Calculated properties

zircon-type ZrSiO4, interstitial Ti atom (Ti(i)) by DFT-r2SCAN -> distance between Ti and its nearest neighbor O in the +4 charge state 1.75 Å, distance between Ti and its nearest neighbor O in the +3 charge state 1.97 Å, distance between Ti and its nearest neighbor O in the +2 charge state 2.04 Å, distance between Ti and its nearest neighbor O in the -1 charge state 2.01 Å, distance between Ti and its nearest neighbor O in the -2 charge state 2.04 Å